Computed values

- BaCuBiSe<sub>3</sub> in No. 11, (010) face, 10.4 Å thick film: N12 IP 3.9 eV
- TiMo3 in Cmmm, neutral Ti-on-Mo antisite (next to 6 Mo and 2 Ti), 36-atom cell, Mo-rich: PET-OMAD-S (machine-learned potential) ΔE<sub>f</sub> 0.1 eV
- LuPtSn in No. 189: GGA-PBEsol E<sub>form</sub> -1.1 eV/atom
- Ti<sub>3</sub>IrO in No. 140, iron-on-iridium substitution (FeIr), 1-in-8 replacement: r²SCAN substitutional energy 2.3 eV
- InGa<sub>6</sub>As<sub>5</sub>Sb<sub>2</sub> in No. 44, neutral arsenic monovacancy (VAs) (site 5 of 5), 28-atom host supercell, chemical potentials taken from the elemental phases: DFT-LDA (remark: doubtful: it includes the strain energy of another functional's geometry) ΔE<sub>f</sub> 3.0 eV
- Y<sub>3</sub>Cu<sub>4</sub>Si<sub>4</sub> in No. 12, lutetium-on-yttrium substitution (LuY) (12-fold site), 1-in-9 replacement: AM05 density of electronic states g(E) within roughly 0.4 eV on either side of the Fermi level 0.244 states/eV per atom
- Ag2ZnSnS4 in I-42m, Se substituting for Ag, 1 in 10: r2SCAN+D3(BJ) substitutional energy 2.3 eV
- La<sub>3</sub>FeGa<sub>3</sub>Ge<sub>2</sub> in No. 189, (10-10) face, 6.2 Å thick film: HSE (remark: doubtful: it includes the strain energy of another functional's geometry) surface energy 1.0 J m⁻²
- Ga<sub>2</sub>Se<sub>2</sub>Te in No. 109, arsenic-on-selenium substitution (AsSe), 1-in-12 replacement: BEEF-vdW (remark: doubtful: it includes the strain energy of another functional's geometry) substitutional energy 1.5 eV
- orthorhombic perovskite lanthanum yttrium oxide: HISS computed band gap 7.2 eV
- Ti<sub>4</sub>MnIr in No. 123, ruthenium-on-iridium substitution (RuIr), 1-in-4 replacement: GGA-PBEsol (remark: doubtful) net spin magnetization integrated over the cell 0.000 μB
- YSc<sub>2</sub>PtGa<sub>3</sub>Ge<sub>2</sub> in No. 38: SevenNet-0 (machine-learned potential) lowest zone-center optical phonon frequency (negative if imaginary) 65.55 cm-1
- VFe<sub>5</sub>S<sub>8</sub> in No. 6: PBEsol+DMFT computed band gap 0.0 eV
- Fe<sub>4</sub>Pt<sub>3</sub>Ni<sub>9</sub> in No. 65, neutral platinum monovacancy (VPt) (site 1 of 2), 32-atom host supercell, chemical potentials taken from the elemental phases: r²SCAN ΔE<sub>f</sub> 2.3 eV
- ZnAs2 in I4122, neutral H interstitial, 24-atom cell, Zn-rich: DFT-LDA (remark: doubtful) ΔE<sub>f</sub> 0.9 eV
- hexagonal delafossite YCuO<sub>2</sub>, barium-on-yttrium substitution (BaY), 1-in-8 replacement: r²SCAN cell length a 3.596 Å, c lattice constant 11.37 Å, average distance from the dopant site to its 6 nearest neighbors 2.569 Å, relative change in mean atomic volume 3.927 %
- PdAuSnSb in No. 156, (11-20) face, 4.2 Å thick film: r2SCAN+SOC (remark: doubtful: it includes the strain energy of another functional's geometry) surface energy 0.6 J m⁻²
- ScMoO<sub>4</sub>F in No. 12, (001) face, 14.8 Å thick film: HSE computed minimum direct energy gap 5.407 eV
- Zr5InPb3 in P63/mcm, Ge substituting for In, 1 in 4: r2SCAN+rVV10 density of electronic states g(E) within roughly 0.4 eV on either side of the Fermi level 0.614 states/eV per atom
- Ba<sub>3</sub>Cu<sub>2</sub>O<sub>6</sub> in No. 139, (101) face, 7.7 Å thick film: r²SCAN electron work function 4.6 eV
- BaIrAs<sub>2</sub> in No. 63, (001) face, 6.8 Å thick film: SOGGA (remark: doubtful: it includes the strain energy of another functional's geometry) surface energy 0.9 J m⁻²
- HfSeHBr, isolated sheet: r²SCAN (remark: doubtful) IP 6.4 eV
- Cs3PS3 in R3m, neutral S vacancy, 28-atom cell: DD-RSH-CAM computed width of the largest electronic gap close to E<sub>F</sub> 2.773 eV, computed energy of the lowest unoccupied state relative to the highest occupied state 2.773 eV
- Sc<sub>2</sub>Sb<sub>2</sub>S<sub>3</sub>Se<sub>3</sub> in No. 160: r2SCAN+D3(BJ) cell length a 3.868 Å, c lattice constant 55.66 Å